DFT results

Calculations on Bi2 Mn3 O11 Y1 (Pn-3) with HSE06 yield a calculated VBM–CBM gap of 0.00 eV. With r²SCAN+U, we obtain for Gd15 Na1 O48 P1 Ti15 (P1) a mean atomic volume of 11.8 Å³ per atom. With r2SCAN, we obtain for NiAs-type magnesium telluride a crystallographic density Dx of 4.79 g/cc, a decomposition energy ΔEd (compound minus competing phases) of 58 meV per atom and a cohesive energy of the solid of 2.99 eV per atom. In the lab, MgTe (phase not stated) shows a cohesive energy of 2.86 eV per atom (four-coordinate structure). In the lab, MgTe (β, wurtzite, P63mc) shows a density of 3.81 g/cm³. With r²SCAN+rVV10, we obtain for the (0 0 1) Sr1 Te2 Zn1 surface (Pnma) an E_surf of 0.41 J/m^2. With B3LYP, we obtain for C26 Ca27 Ru1 Se9 (P3m1) a magnetic moment per atom of 0.00 Bohr magnetons per atom. Calculations on Hf4 N4 Sn3 Zr2 (Pmm2) with r2SCAN yield a crystallographic density Dx of 10.50 g/cc, a decomposition energy ΔEd (compound minus competing phases) of 121 meV per atom, a cohesive energy of the solid of 6.31 eV per atom and a DOS at the Fermi level of 0.34 per eV per atom. Calculations on the (11-20) WC-type zirconium monotelluride surface with r2SCAN yield a vacuum work function of 3.65 eV. With HSE06, we obtain for Li6 N8 Zn9 (Imm2) a calculated VBM–CBM gap of 1.40 eV. With r2SCAN, we obtain for Ba1 K1 Mo1 O6 Sc1 (P42/mmc) a magnetic moment per atom of 0.00 Bohr magnetons per atom. Calculations on N4 V9 (R-3m) with r2SCAN yield a G of 112 GPa and a Young modulus of 295 GPa. Calculations on the point defect Mg(Sc) in S3 Sb1 Sc1 (Pnma) with r²SCAN+rVV10, against HSE06's band edges yield a donor depth below Ec of 1.82 eV, an EA − EV of the dopant of 0.29 eV and an ionisation energy of the defect's deepest level with respect to the closer band edge of 0.29 eV. Calculations on Ag5Bi4S9 (I4/mmm) with r²SCAN+rVV10 yield a G of 20 GPa and a Young modulus of 56 GPa.